Calculated properties

Calculations on a surface Zn atom (bonded to 3 O, and to O of the adsorbate; level with the adsorbate-free surface's top heavy atom) beside the adsorbed product of the step MeOH → OMe* + H* (MeOH dissociates at a bond to H) on clean wz-ZnO(10-10) surface (surface concentration Γ = 0.75 nm⁻²) with PBEsol ΔSCF on r2SCAN+rVV10 geometries (remark: its calibration, in a metal, may not carry over; the product may have lower forms) yield a binding energy Eb of the zinc 2p3/2 level with respect to the vacuum level of the surface without adsorbates (calibrated to one measured line) of 1026.60 eV.